Computed values

triclinic CuFeO(OH)₂F (P1), transition: Curie; HSE06 fit to orders; mean-field Curie temperature by the fit to orders in HSE06: 234 K; Curie-Weiss temperature by the fit to orders in HSE06: -173 K; magnon bandwidth by the fit to orders in HSE06: 139 meV; spin-wave stiffness by the fit to orders in HSE06: 34 meV Å²
cubic MgCr₂Te₄ (Fd3̄m), transition: Curie; HSE06 fit to orders; mean-field Curie temperature by the fit to orders in HSE06: 312 K; Curie-Weiss temperature by the fit to orders in HSE06: 312 K; magnon bandwidth by the fit to orders in HSE06: 92 meV